Simulation summary

Ca2MnO8Ti2 in No. 12 | PBE+U (remark: doubtful: it includes the strain energy of another functional's geometry) | alloy formation enthalpy from the C2/m parent compounds Ca2Mn3O8 and Ca2Ti3O8: -0.206 meV per atom